DFT results

sodium copper manganese selenide (NaCuMnSe$_2$) (Cm, #8); r2SCAN meta-GGA (remark: doubtful); directional harmonic mean hole mass ⟨1/m$_h$*⟩⁻¹: 0.444 m_0
strontium magnesium tin nitride (SrMg$_3$SnN$_4$) (Cm, #8); DFT (PBEsol) (remark: doubtful); directional harmonic mean hole mass ⟨1/m$_h$*⟩⁻¹: 1.121 m_0
hafnium oxide (HfO$_2$) (Pbcn, #60), -0.75% uniaxial strain parallel to [001]; HSE06 hybrid DFT (remark: doubtful); directional harmonic mean hole mass ⟨1/m$_h$*⟩⁻¹: 2.744 m_0
C8H20Cl4Se2Sn (P21/c); r2SCAN+D3(BJ)-ATM; directional harmonic mean hole mass ⟨1/m$_h$*⟩⁻¹: 3.066 m_0
Au$_3$Cu$_3$P$_2$S$_8$ (P1, #1), lattice parameters set to Ag$_3$Cu$_3$P$_2$S$_8$ values; r2SCAN meta-GGA (remark: doubtful); directional harmonic mean hole mass ⟨1/m$_h$*⟩⁻¹: 0.690 m_0
magnesium lead zinc sulfide (MgPb$_2$ZnS$_4$) (I-4, #82), under 2 GPa; DFT (PBEsol) (remark: doubtful); directional harmonic mean hole mass ⟨1/m$_h$*⟩⁻¹: 1.570 m_0
C$_{50}$H$_{48}$N$_6$O$_2$ (P-1, #2); DFT-LDA (remark: doubtful); directional harmonic mean hole mass ⟨1/m$_h$*⟩⁻¹: 6.301 m_0
BaSc2Te4O12 (P-1); mBEEF; directional harmonic mean hole mass ⟨1/m$_h$*⟩⁻¹: 1.619 m_0